Computed values

- bare m-HfO2(-111) surface, F atom (in F3S; bonded to S, and to Hf of the surface; F-S 1.86 Å, F-surface Hf 2.26 Å) of reacted SF4 (split into F3S (on Hf and O) and F (on Hf)), θ = 0.76 nm⁻²: r2SCAN on r2SCAN+rVV10 geometries (remark: other products may be lower) ground-state q_Bader(F) -0.66 e, Bader charge of F with the core hole (hole charge included) 0.01 e, ΔN_Bader of the adsorbate (core-hole state minus ground state, overestimates charge transfer) 0.26
- pristine hexagonal La2O3(0001), F atom (bonded to C, and to La of the surface) of intact adsorbed hexafluoroacetylacetone (enol), θ = 0.83 nm⁻²: r2SCAN on r2SCAN+rVV10 geometries ground-state q_Bader(F) -0.68 e
- AlN(0001) with 75% OH and 25% H2O on the top-layer Al sites, F atom (no bond to the surface; accepting 3 H bonds from O) of reacted HF (split into F (with no bond to the surface) and H (on O)), θ = 1.00 nm⁻²: r2SCAN on r2SCAN+rVV10 geometries (remark: the slab has an unscreened polarization field; the surface is metastable, as it has a lower form; other products may be lower) ground-state q_Bader(F) -0.78 e, Bader charge of F with the core hole (hole charge included) 0.01 e, ΔN_Bader of the adsorbate (core-hole state minus ground state, overestimates charge transfer) 0.21
- hydroxylated monoclinic ZrO2(-111), with 4.5 bridging OH per nm², F atom (bonded to N; one of 3 alike) of intact adsorbed NF3, coverage 0.75 per nm²: r2SCAN on r2SCAN+rVV10 geometries (remark: at best metastable, as a reacted form is lower) ground-state q_Bader(F) -0.30 e
- β-Si3N4(0001) with 6.0 F and 6.0 NH per nm², surface F atom (bonded to Si, and to Hf of the adsorbate; 0.1 Å below the adsorbate-free surface's top heavy atom) beside intact adsorbed HfF4, coverage 0.67 per nm²: r2SCAN on r2SCAN+rVV10 geometries ground-state q_Bader(F) -0.86 e, Bader charge of F with the core hole (hole charge included) -0.07 e
- fluorinated ZnO(10-10) surface of wurtzite, 11.9 F per nm², F atom (in FXe; bonded to Xe) of reacted XeF2 (split into FXe (on O) and F (on Zn)), θ = 0.75 nm⁻²: r2SCAN on r2SCAN+rVV10 geometries (remark: the surface is metastable, as it has a lower form; other products may be lower) ground-state q_Bader(F) -0.57 e
- wurtzite gallium mononitride in P6_3mc, hexagonal, complex of F at the N position and In at the Ga position, charge +2, atom: F with 3 Ga at 2.17 to 2.26 Å and 1 In at 2.27 Å, part of the defect: r2SCAN F Bader charge q (ground state) -0.82 e
- adsorbate-free (100) surface of Si0.5Ge0.5 with p(2×2)-ordered tilted dimers, F atom (in F5W; bonded to W, and to Si of the surface) of reacted WF6 (split into F5W (on Ge and Si) and F (on Si)), θ = 0.82 nm⁻²: r2SCAN on r2SCAN+rVV10 geometries (remark: one random arrangement of the alloy; other products may be lower) ground-state q_Bader(F) -0.84 e
- bixbyite In2O3 exposing an adsorbate-free (111) plane, F atom (bonded to 2 In of the surface; F-surface In 2.20 to 2.24 Å; one of 2 alike) of reacted NF3 (split into NO (with O from the slab, on O) and 3 × F (on In)), θ = 0.56 nm⁻²: r2SCAN on r2SCAN+rVV10 geometries (remark: other products may be lower) ground-state q_Bader(F) -0.78 e, Bader charge of F with the core hole (hole charge included) -0.03 e, ΔN_Bader of the adsorbate (core-hole state minus ground state, overestimates charge transfer) 0.24, initial-state ΔBE(F 1s) range across like atoms (max − min) 0.25 eV
- RuTi in Pm-3m, F migration by the interstitial mechanism, at the highest saddle for diffusion in three dimensions, F next to 2 Ti and 3 Ru: r2SCAN q_Bader(F) -0.82 e, fluorine atomic volume V from Bader partitioning 7.6 Å^3
- ordered Hf0.5Zr0.5O2 in Pc, monoclinic, complex of Al at the Zr position and F at the O position, polar orthorhombic phase, Hf and Zr in alternate (001) planes, charge -2, on the O site with 2 Zr at 2.04 to 2.16 Å and 1 Hf at 2.13 Å, atom: F with 1 Al at 1.92 Å, 1 Hf at 2.40 Å and 1 Zr at 2.47 Å, part of the defect: r2SCAN F Bader charge q (ground state) -0.88 e
- bare C54-TiSi2(001), F atom (bonded to Ti of the surface; one of 3 alike) of reacted SF4 (split into S (on Si and Ti), 3 × F (on Ti) and F (on Si and Ti)), coverage 0.64 per nm²: r2SCAN on r2SCAN+rVV10 geometries (remark: the thin slab distorts; the surface is metastable, as it has a lower form; other products may be lower) ground-state q_Bader(F) -0.67 e, Bader charge of F with the core hole (hole charge included) 0.00 e, ΔN_Bader of the adsorbate (core-hole state minus ground state, overestimates charge transfer) 0.37
- Si(100)-(2×1), with one H on each dimer atom, F atom (bonded to Si of the surface) of adsorbed atomic F, coverage 0.85 per nm²: r2SCAN on r2SCAN+rVV10 geometries (remark: a bond of the surface opens) ground-state q_Bader(F) -0.87 e, Bader charge of F with the core hole (hole charge included) -0.06 e, ΔN_Bader of the adsorbate (core-hole state minus ground state, overestimates charge transfer) 0.19
- excess fluorine atom in a-W2N, one cell, ground-state site, nearby W at 2.14, 2.19, 2.46 and 2.70 Å: r2SCAN (remark: a most stable site has a host atom moved to another place, and a lower one may have been missed; a learned potential made the glass) partial charge on fluorine from Bader analysis -0.78 e, est. partial vol. of F 4.7 Å^3, maximum host-atom displacement d_max (found for nitrogen) 2.80 angstrom
- clean β-Ga2O3(010) surface, F atom (bonded to C; F-C 1.32 Å; one of 3 alike) of intact adsorbed hexafluoroacetylacetone (enol), θ = 0.73 nm⁻²: r2SCAN on r2SCAN+rVV10 geometries (remark: the surface is metastable, as it has a lower form; at best metastable, as a reacted form is lower; a bond of the surface opens) ground-state q_Bader(F) -0.66 e, Bader charge of F with the core hole (hole charge included) 0.07 e, ΔN_Bader of the adsorbate (core-hole state minus ground state, overestimates charge transfer) 0.14, initial-state ΔBE(F 1s) range across like atoms (max − min) 0.30 eV